Calculated properties

crystal  space group  method  remark  highest-frequency Γ mode without LO–TO splitting [cm⁻¹]
Hf₄BC₃  No. 221  SevenNet-0 (machine-learned potential)  without LO-TO splitting  643
Nb₂TiVO₈  No. 65  PET-OMat-S (machine-learned potential)  without LO-TO splitting  694